CN4Nb4Ta (space group Amm2) | r2SCAN meta-GGA | longest distance from Ta to its first shell of neighbours 2.229 Å
CrTaTe4 (space group P2/m), under uniaxial strain of -1% in the [010] direction | rev-vdW-DF2 | longest distance from Ta to its first shell of neighbours 2.798 Å | mean transverse strain 0.475 %
Ta2O5 (space group Pmmn), +0.5% biaxial strain in the (001) plane | DFT (PBE) | longest distance from Ta to its first shell of neighbours 2.235 Å | strain normal to the (001) plane -0.249 %
OSTa (space group Cmmm), under an applied pressure of 4 GPa | DFT (PBE) | longest distance from Ta to its first shell of neighbours 2.086 Å | change in volume -2.209 %
Si4Ta2TiZr (space group Pmmm), under an applied pressure of 6 GPa | DFT (PBEsol) | longest distance from Ta to its first shell of neighbours 2.983 Å | change in volume -3.546 %
TaW7 (space group P2/m), under uniaxial strain of -2.25% in the [001] direction | DFT (PBEsol) | longest distance from Ta to its first shell of neighbours 2.763 Å | mean transverse strain 0.681 %
HfZr2Ta3N6 (space group Pmm2), -0.5% biaxial strain in the (010) plane | DFT (PBE) | longest distance from Ta to its first shell of neighbours 2.269 Å | strain normal to the (010) plane 0.205 %
ZrTaC2 (space group Pmm2), +1% biaxial strain in the (010) plane | DFT (PBE) | longest distance from Ta to its first shell of neighbours 2.296 Å | strain normal to the (010) plane -0.525 %